short-circuited TiN(111)/ZrO2(001)/TiN(111) capacitor with a polar Pca2_1 film and Ti-terminated electrodes, film thickness 6 cation planes, misfit strain taken up by rock-salt TiN, sharp interfaces, no domain walls, P measured from cubic fluorite
functional: RPBE on r2SCAN+rVV10 geometries
remark: not checked against measurements; the film is so thin that its interfaces distort its middle; a band edge may be pinned at the Fermi level
out-of-plane electric field in the film (negative if it opposes the polarization): -2.0 MV/cm

wurtzite Al0.75Y0.25N(0001) film sandwiched between Si-terminated CoSi2(111) electrodes under short-circuit conditions, 8 cation planes thick, ordered alloy with zigzag chains of the rarer cation, fluorite-type CoSi2 strained to fit the film, abrupt single-domain model
functional: LDA on r2SCAN+rVV10 geometries
remark: not checked against measurements; an electrode reconstructed
out-of-plane electric field in the film (negative if it opposes the polarization): 2.7 MV/cm

shorted metal/Al0.86Sc0.14N/metal structure ((0001)-oriented wurtzite film, Ru(0001) electrodes), single-domain film 8 cation planes thick, atomically sharp interfaces, less abundant cation ordered in zigzag chains, hexagonal close-packed ruthenium strained to match the film
functional: TASK on r2SCAN+rVV10 geometries
remark: not checked against measurements
out-of-plane electric field in the film (negative if it opposes the polarization): 2.0 MV/cm

BaTiO3(001) thin-film capacitor (polar tetragonal P4mm phase) with TiN(001) electrodes at zero bias (short circuit), 17 cation planes thick, ending in BaO, rock-salt TiN strained to fit the film, abrupt single-domain model
functional: PBEsol on r2SCAN+rVV10 geometries
remark: not checked against measurements; the electrode is strained by up to 6.1%; carriers spilled into the film in r2SCAN+rVV10, so barriers and fields reflect a pinned band edge, not the interface
out-of-plane electric field in the film (negative if it opposes the polarization): 1.5 MV/cm

P4mm PbTiO3(001) ferroelectric capacitor with RuO2-terminated SrRuO3(001) top and bottom electrodes in short circuit, 17 cation planes thick, ending in PbO, cubic perovskite SrRuO3 strained to fit the film, abrupt single-domain model, with Ba in place of all the outermost cations at its top interface, polarized away from the top interface
functional: RPBE on r2SCAN+rVV10 geometries
remark: not checked against measurements; sensitive to spin; a band edge is near the Fermi level in r2SCAN+rVV10, so carriers may spill into the film
out-of-plane electric field in the film (negative if it opposes the polarization): -4.1 MV/cm

Au(111)/wz-Al0.67Sc0.33N(0001)/Au(111) heterostructure under short-circuit conditions, thickness 8 cation planes, cation-ordered alloy (zigzag chains of the less abundant cation), fcc-Au strained in plane to the ferroelectric, atomically sharp interfaces, monodomain
functional: TASK on r2SCAN+rVV10 geometries
remark: not checked against measurements; an electrode reconstructed
out-of-plane electric field in the film (negative if it opposes the polarization): -5.0 MV/cm

orthorhombic (Pca2_1) Hf0.5Zr0.5O2(001) ferroelectric capacitor with Mo(110) electrodes at zero bias, 8 cation planes thick, ordered alloy, bcc Mo strained to fit the film, abrupt single-domain model, polarization counted from cubic fluorite, with Ta in place of all the outermost cations and 1/2 O added for each outermost cation at its top interface, polarized away from the top interface
functional: LDA on r2SCAN+rVV10 geometries
remark: not checked against measurements
out-of-plane electric field in the film (negative if it opposes the polarization): -3.0 MV/cm

orthorhombic (Pca2_1) Hf0.5Zr0.5O2(001) ferroelectric capacitor with Pt(110) electrodes at zero bias, ferroelectric: ordered alloy, 8 cation layers, single domain, electrodes: FCC Pt strained to the ferroelectric, interfaces: abrupt, polarization reference: cubic fluorite
functional: RPBE on r2SCAN+rVV10 geometries
remark: not checked against measurements; the electrode is strained by up to 5.7%; an electrode reconstructed
out-of-plane electric field in the film (negative if it opposes the polarization): 2.7 MV/cm

orthorhombic (Pca2_1) Hf0.5Zr0.5O2(001) ferroelectric capacitor with Ir(110) electrodes at zero bias, ferroelectric: ordered alloy, 8 cation layers, single domain, electrodes: FCC Ir strained to the ferroelectric, interfaces: abrupt, polarization reference: cubic fluorite
functional: PBEsol on r2SCAN+rVV10 geometries
remark: not checked against measurements
out-of-plane electric field in the film (negative if it opposes the polarization): 0.5 MV/cm

a shorted capacitor of wurtzite Al0.67Sc0.33N (0001) between Mo(110) electrodes, 8 cation planes thick, ordered alloy with zigzag chains of the rarer cation, bcc Mo strained to fit the film, abrupt single-domain model, with 2/3 N added for each outermost cation at its top interface, polarized toward the top interface
functional: LDA on r2SCAN+rVV10 geometries
remark: not checked against measurements
out-of-plane electric field in the film (negative if it opposes the polarization): 3.0 MV/cm

short-circuited Pd/PbTiO3/Pd heterostructure (tetragonal P4mm film, all layers (001)-oriented), 16 cation planes thick, ending in TiO2 below and PbO above, fcc Pd strained to fit the film, abrupt single-domain model, polarized toward the top interface
functional: LDA on r2SCAN+rVV10 geometries
remark: not checked against measurements
out-of-plane electric field in the film (negative if it opposes the polarization): -1.4 MV/cm

short-circuited Pt/PbTiO3/Pt heterostructure (tetragonal P4mm film, all layers (001)-oriented), 17-cation-layer film, PbO termination, biaxial epitaxial strain of -1%, fcc-Pt strained to the film lattice, abrupt monodomain model
functional: TASK on r2SCAN+rVV10 geometries
remark: not checked against measurements
out-of-plane electric field in the film (negative if it opposes the polarization): -1.6 MV/cm

P4mm BaTiO3(001) ferroelectric capacitor with SrO-terminated SrRuO3(001) top and bottom electrodes in short circuit, film: 17 cation layers, termination: TiO2, biaxial strain: -2%, electrodes: SrRuO3 (cubic perovskite) strained to the film, model: abrupt single-domain
functional: PBEsol on r2SCAN+rVV10 geometries
remark: not checked against measurements; sensitive to spin; a band edge is near the Fermi level in r2SCAN+rVV10, so carriers may spill into the film
out-of-plane electric field in the film (negative if it opposes the polarization): -3.3 MV/cm

short-circuited VN(111)/ZrO2(001)/VN(111) capacitor with a polar Pca2_1 film and V-terminated electrodes, film thickness 8 cation planes, misfit strain taken up by rock-salt VN, sharp interfaces, no domain walls, P measured from cubic fluorite
functional: r2SCAN+rVV10
remark: not checked against measurements; the electrode is strained by up to 5.0%
out-of-plane electric field in the film (negative if it opposes the polarization): 1.1 MV/cm

Ni(111)/wz-AlN(0001)/Ni(111) heterostructure under short-circuit conditions, monodomain ferroelectric 8 cation layers thick, fcc Ni constrained to its in-plane lattice, abrupt interfaces
functional: RPBE on r2SCAN+rVV10 geometries
remark: not checked against measurements
out-of-plane electric field in the film (negative if it opposes the polarization): 1.4 MV/cm

P4mm BaTiO3(001) ferroelectric capacitor with MoO2-terminated SrMoO3(001) top and bottom electrodes in short circuit, BaO-terminated film of 17 cation planes, cubic perovskite SrMoO3 electrodes coherently strained to the film, sharp interfaces, monodomain
functional: PBEsol on r2SCAN+rVV10 geometries
remark: not checked against measurements; carriers spilled into the film in r2SCAN+rVV10, so barriers and fields reflect a pinned band edge, not the interface
out-of-plane electric field in the film (negative if it opposes the polarization): -1.6 MV/cm